First-principles data

Compound; Space group; System; Theory; Result
PdRe2O8; C2221; -; G0W0 from r2SCAN; theoretical difference between the direct and fundamental G0W0 band gaps without excitonic effects 0.00 eV
ZnIn₂Te₄; I4̄; carriers: both; HSE06 with spin-orbit coupling where it matters; electron effective mass 0.15 m₀
Cs₃CuSiTe₄; Cm; temperature: 300; Boltzmann equation in the hybrid HSE06; mean ratio of phonon linewidth to phonon frequency at 300 K from the Boltzmann equation with HSE06 force constants 8.39 %
TiV₇; Im3̄m; -; r2SCAN; atomic volume 14.1 Å^3/atom